r2SCAN+rVV10 run on (Sr, Si)-codoped w-AlN with Sr on 8.33% and Si on 8.33% of cation sites, σ = 0, Al₄₀Sr₄Si₄N₄₈ SQS (one configuration), lowest path found for P reversal of 48 f.u., no constraint on the path (remark: not checked against measurements) finished: energy barrier to polarisation reversal, ΔEb = 79.7 meV per formula unit
DFT-r2SCAN run on ScAl7N8 (space group Cm), Ir on Al's site, an ordered alloy, on the 2a site with 4 N neighbours at a mean 1.91 Å (remark: the spin is unsure) finished: local magnetic moment on the Ir atom in charge state +3, within its PAW sphere = 0.42 μB, local magnetic moment on the Ir atom in charge state +1, within its PAW sphere = 0.52 μB, local magnetic moment on the Ir atom in charge state -2, within its PAW sphere = 1.15 μB, local magnetic moment on the Ir atom in charge state -3, within its PAW sphere = 0.53 μB
rev-vdW-DF2 run on bond-breaking step CH₃C(CH)CH₂* → CH₃CCH₂* + CH* on η2-CuAl(001) (b < c < a) terminated in Al/Cu (remark: not checked against measurements) finished: reaction energy for separately adsorbed reactants and products = 0.86 eV
r2SCAN+rVV10 run on a-WO₃, reaction W-O + HBr → W-Br + H-O of one molecule with one W-O bond, in the product structure for one 2.02 Å bond of the attacked WO5 unit, selected for low transition-state energy, the leaving O bridging 2 W at an angle of 145° (remark: a learned potential made the glass; other bonds change too; its cells are open ones, with large voids; the molecule splits at another bond first; the attacked bond doesn't fully break) finished: distance between the attacked W and the leaving O = 2.16 angstrom, r(W_attacked–Br_molecule) = 2.46 angstrom, distance between the attacking molecule's bromine and the transferring hydrogen = 2.84 angstrom, internuclear distance r from the migrating H to the leaving-group O = 0.99 angstrom
DFT-r2SCAN run on TaAl₃ (space group I4/mmm), D022 lattice held at a constant hydrostatic tension of 2 GPa and sheared along [010] on (001), other stresses relaxed, stress and strain counted from the hydrostatically loaded state (remark: past the first instability in r2SCAN) finished: bond distance r_Ta–Al (bond with the largest elongation, shear strain 21%) = 3.338 angstrom, bond distance r_Ta–Al (bond with the largest elongation, shear strain 24.5%) = 3.436 angstrom, bond distance r_Ta–Al (bond with the largest elongation, shear strain 28%) = 3.539 angstrom, bond distance r_Ta–Al (bond with the largest elongation, shear strain 29.7%) = 3.592 angstrom, bond distance r_Ta–Al (bond with the largest elongation, shear strain 31.5%) = 3.645 angstrom, bond distance r_Ta–Al (bond with the largest elongation, shear strain 33.2%) = 3.702 angstrom
DFT-HSE06 run on 4H-SiC (space group P6₃mc), vanadium at the silicon position neighboring hydrogen in an interstitial position, lowest-energy configuration for each charge state (remark: not checked against measurements) finished: ΔE_form at ε_vol = -1.5% (hydrostatic), q = +2, EF at VBM = 145 meV, ΔE_form at ε_vol = +1.5% (hydrostatic), q = +2, EF at VBM = -140 meV, ΔE_form (-2% biaxial strain, (001) plane, q = +2, EF at VBM) = 551 meV, ΔE_form (+2% biaxial strain, (001) plane, q = +2, EF at VBM) = -173 meV, formation energy at -1% strain under [100] uniaxial stress relative to the unstrained crystal, charge state +2, energetically most favourable orientation, Fermi level at the valence band maximum = 206 meV, formation energy at +1% strain under [100] uniaxial stress relative to the unstrained crystal, charge state +2, energetically most favourable orientation, Fermi level at the valence band maximum = -4 meV
DFT-HSE06 run on cubic BAs (space group F4̄3m), iron at the boron position (FeB), lowest-energy configuration for each charge state (remark: the spin is unsure; not checked against measurements) finished: (−/0) defect level above the top of the valence band = 0.54 eV, d(ET − EV)/dp, 0/-1 level = -2 meV/GPa, d(EC − ET)/dp, 0/-1 level = -4 meV/GPa
DFT-HSE06 run on cubic GaP, arsenic at the gallium position (AsGa), lowest-energy configuration for each charge state (remark: not checked against measurements) finished: isotropic elastic dipole in charge state +1 with the Fermi level at the VBM (positive for lattice expansion) = 3.4 eV
r2SCAN + T-matrix run on alpha-Al2O3 (space group R-3c), interstitial Na, charge +1 (remark: not checked against measurements; the defect's scattering is probably a little low; a charged defect's resonance can depend on the cell's size) finished: frequency of the lowest phonon-scattering resonance, sharp or broad, determined from scattering phase shifts = 7.7 THz
DFT-HSE06 run on Ge4SeS3 (space group P-1), Cr on Ge's site, an ordered alloy, on the 2i site with 2 S + 1 Se neighbours at a mean 2.48 Å finished: shortest Cr–S bond length, q = -2 = 2.46 angstrom, chromium displacement from the lattice site in the -2 charge state = 0.86 angstrom
r2SCAN ΔSCF on r2SCAN+rVV10 geometries run on aminated monoclinic HfO2(001), with 3.8 bridging NH2 and 3.8 bridging OH per nm², N atom (in C8H25HfN4; bonded to H, 2 C and Hf; donating an H bond to O) of reacted Hf(NMe2)4 (turned into C8H25HfN4 (with H from the slab, on N and O)), coverage 0.95 per nm² (remark: not checked against measurements; the surface is metastable, as it has a lower form; other products may be lower) finished: N 1s core-level shift with respect to N bound to 2 C and Hf in gas-phase Hf(NMe2)4 = 1.00 eV, ΔBE_initial(N 1s) relative to N bound to 2 C and Hf in gas-phase TDMAHf = 1.52 eV, N 1s final-state shift referenced to N bonded to 2 C and Hf in gaseous TDMAHf = -0.52 eV
PBE0-D3(BJ) on r2SCAN+rVV10 geometries run on compacted amorphous SiO₂, reaction Si-O + NH3 → Si-NH2 + H-O of one molecule with one Si-O bond, for the bond with the lowest-lying transition state identified (remark: barely checked against measurements; the glass is a bond-switching model; probably about 0.2 eV too low, to judge by coupled cluster on molecules) finished: activation energy relative to the molecule's lowest-energy state next to the bond = 0.87 eV